Sn2MoWO10 (tin molybdenum tungsten oxide) [Pm] was studied in PET-OMAD-S (machine-learned potential), where its Debye characteristic temperature from elastic data equals 226.0 K. A neutral vacancy on the nitrogen sublattice (V_N) (next to 4 Sc and 2 Y) in YSc2N3 (yttrium scandium nitride) [P4/mmm] (48-atom host supercell, chemical potentials taken from the elemental phases) was studied in DFT-PBEsol, where its E_form equals 3.15 eV.